Calculated properties

We ran RPBE//rev-vdW-DF2 on SiCl<sub>2</sub>N(CH<sub>3</sub>)<sub>2</sub>_ad → SiClN(CH<sub>3</sub>)<sub>2</sub>_ad + Cl_ad on the (010) facet of ScSi terminated by both Sc and Si (axis lengths c < a < b) (remark: not checked against measurements) and found that its ΔE<sub>rxn</sub> (species adsorbed separately) is -0.61 eV.

When the reaction Ir(C2H4)2(Cp)* → Ir(C2H4)(Cp)* + C2H4* on Ir(211) is calculated with RPBE//rev-vdW-DF2 (remark: this method puts whole depositions too far uphill; an adsorbate's ring lies on the surface, and has nearly left its metal), the ΔE<sub>rxn</sub> (species adsorbed separately) is -0.68 eV.